Calculated properties

We ran PET-MAD-S 1.6 (machine-learned potential) on Cu2InGaO4 (P-6m2) and found that its K0 is 150 GPa.
We ran PET-OMAD-S+D3(BJ) (machine-learned potential) on AuCuGa2Te4 (I-42m) and found that its K0 is 60 GPa.